Compound; Space group; System; Functional; Remark; Result
interstitial oxygen in amorphous indium gallium zinc oxide (In:Ga:Zn = 2:3:1); -; site stable as a peroxide at charge 0, O coordinated by Ga (1.90 Å) and In (2.16 Å), its partner O by Ga (1.94 Å) and Zn (2.18 Å), with EF at the CBM and the chemical potential taken from ½O2; DFT (r2SCAN); "a learned potential made the glass; not checked against measurements, and a related check on crystals missed; a single hole may be bound too weakly; one site in one model; includes a lasting rearrangement of the glass"; E^f (q = -1) -0.47 eV
polar orthorhombic (Pca21) ZrO2; -; (011) film at -2% biaxial strain; r2SCAN+rVV10; -; avg. polar displacement of anions vs. ideal fluorite lattice sites 0.300 angstrom
Mo (molybdenum); Im-3m; ordered alloy with hafnium at a site fraction x = 1/16 on the molybdenum sublattice, Mo15Hf cell in Pm-3m, no net charge, uniaxial-stress tension in [100], other stress components zero; DFT (r2SCAN); -; "spacing of the Mo-Mo neighbours stretched most by the load at 0% strain in tension 3.209 angstrom; spacing of the Mo-Mo neighbours stretched most by the load at 1% strain in tension 3.244 angstrom; spacing of the Mo-Mo neighbours stretched most by the load at 2.5% strain in tension 3.297 angstrom; spacing of the Mo-Mo neighbours stretched most by the load at 5% strain in tension 3.387 angstrom; spacing of the Mo-Mo neighbours stretched most by the load at 7.5% strain in tension 3.479 angstrom; spacing of the Mo-Mo neighbours stretched most by the load at 10% strain in tension 3.574 angstrom"
4H-SiC; P63mc; F on C's site next to a vacancy of Si, 4H polytype, charge -2, C1 but nearly Cs symmetry, atom: the defect's F, with 1 Si as neighbours; RPBE at r2SCAN's lattice; -; Einstein wavenumber ν̃_E in the stiffest direction with the remaining atoms held fixed 570 cm⁻¹